SCAN run on berlinite (AlPO4) (P3121) finished: calculated minimum vertical band gap = 6.537 eV